DFT results

* Pd(BF₄)F₃ (P2/c, no. 13): r²SCAN volume 13.8 Å^3/atom